DFT results

compound  space group  system  functional  remark  result
V<sub>4</sub>Ir<sub>7</sub>Si<sub>2</sub>  Pbam, #55  -  DFT-PBE  -  magnetic moment per atom 0.15 Bohr magnetons per atom
Al<sub>3</sub>PAsSb  Imm2, #44  constrained to the Ga<sub>3</sub>PAsSb lattice  PBEsol0  -  theoretical minimum direct band gap 2.550 eV
NbMoAs<sub>2</sub>  Pmm2, #25  (010) in-plane biaxial strain of +1%  DFT-PBEsol  -  volume 16.7 Å3/atom
Ta<sub>2</sub>W<sub>2</sub>Se<sub>5</sub>Te<sub>3</sub>  P3m1, #156  (0001) in-plane biaxial strain of +1.5%  r2SCAN+rVV10  doubtful: the average over energy may be far from the value at the Fermi level itself, and can even change the other way  density of states N(E) averaged over approximately E<sub>F</sub> ± 0.4 eV 0.370 states/eV per atom